DFT results

MgKAsO₄ (Pna2₁) / HSE / theoretical Eg^dir: 5.49 eV
TlBSe₃ (Cc) / HSE / theoretical Eg^dir: 2.19 eV / theoretical band gap in the presence of spin-orbit coupling: 1.57 eV